DFT results

[HSE06 hybrid DFT] Au3CuIn (space group P21/c), (0 0 1)-oriented surface, slab thickness = 16.6 Å: work function = 4.50 eV
[HSE12s] Ti2Co, thin (001)-oriented layer, ≈10-Å-thick layer, film plane {100} in the underlying cubic frame, outermost Ti exchanged for Nb (remark: doubtful): work function = 4.09 eV
[r2SCAN meta-GGA] La2PtAl (space group R3m), (11-20)-oriented surface, slab thickness = 11.3 Å: work function = 3.20 eV
[r2SCAN meta-GGA] Ta3Mo4Cr (space group P4/mmm), (1 1 0)-oriented surface, slab thickness = 11.1 Å: work function = 4.62 eV
[TM] InGaTe (space group P3m1), (11-20)-oriented surface, slab thickness = 6.2 Å: work function = 3.75 eV
[TM] RhZn2Ga (space group P63/mmc), (0001)-oriented surface, slab thickness = 11.9 Å: work function = 4.26 eV
[r2SCAN+SOC] AuAg4 (space group I4/mmm), (1 1 0)-oriented surface, slab thickness = 4.1 Å: work function = 4.60 eV
[r2SCAN meta-GGA] InCu3Au4Sn4 (space group C2/m), (100) surface, 19.9 Å film: work function = 4.54 eV
[r2SCAN meta-GGA] HfAu4Ga, thin (100)-oriented layer, thickness ≈ 7 Å, indexed as {110} in the underlying tetragonal cell, Pd substituted for the outermost Au: work function = 4.35 eV
[vdW-DF3-opt2] NbMo (space group P4/nmm), (100) surface, 9.0 Å film: work function = 4.65 eV
[HISS] α-TiAu, (1 0 0)-oriented surface, slab thickness = 8.3 Å: work function = 3.72 eV
[TM] Zr2CSi (space group Pmn21), (1 0 0)-oriented surface, slab thickness = 8.0 Å: work function = 3.02 eV
[DFT (PBEsol)] YRe4Si2 (space group P42/mnm), (0 0 1)-oriented surface, slab thickness = 8.2 Å: work function = 4.66 eV
[r2SCAN meta-GGA] Co2PtNi2 (space group I4/mmm), (1 1 0)-oriented surface, slab thickness = 3.6 Å: work function = 4.95 eV
[DFT (PBEsol)] MgY2CoO6 (space group R-3), (11-20)-oriented surface, slab thickness = 8.1 Å: work function = 5.60 eV
[DFT (PBEsol)] Mo2O3, (10-11) film, about 10 Å thick: work function = 3.97 eV
[r2SCAN+D3(BJ)] InBi (space group P4/nmm), (1 0 0)-oriented surface, slab thickness = 7.3 Å (remark: doubtful): work function = 4.06 eV
[DFT (PBEsol)] Sc4CSn2 (space group I4/mmm), (0 0 1)-oriented surface, slab thickness = 22.2 Å: work function = 3.67 eV
[HISS] Ta5Mn4Fe (space group P4/mmm), (110) surface, 6.4 Å film (remark: doubtful: the cells may be in different spin or electronic states, so their differences needn't come from the stated change): work function = 4.54 eV
[optPBE-vdW] WCo3Al2 (space group P4/mmm), (1 1 0)-oriented surface, slab thickness = 5.8 Å: work function = 4.87 eV
[HSE06 hybrid DFT] Sc2BiO2 (space group I4/mmm), (1 0 1)-oriented surface, slab thickness = 3.5 Å: work function = 3.80 eV
[DFT (PBEsol)] Sc5Pt4Ga (space group P4/mmm), (110) surface, 4.6 Å film: work function = 3.68 eV
[r2SCAN meta-GGA] SrCaAg (space group C2/m), (0 0 1)-oriented surface, slab thickness = 7.2 Å: work function = 2.78 eV
[r2SCAN meta-GGA] La2AgCu (space group Pmc21), (1 1 0)-oriented surface, slab thickness = 11.0 Å: work function = 3.72 eV